Simulation summary

crystal  space group  theory  magnetic moment [μB per atom]
Mn2NiWO6  R3, rhombohedral  PBE+U  0.2